Calculated properties

Compound; Space group; Method; Formation enthalpy [eV atom⁻¹]
orthorhombic manganese chromium sulfide Mn2CrS3; Ibam; r²SCAN; -1.00
tetragonal intermetallic MgPdCu; P4mm; r²SCAN; -0.46
ScRu3Au; Cm; r²SCAN; -0.04
monoclinic GeTcS3; P2_1/c; vdW-DF-cx; -0.49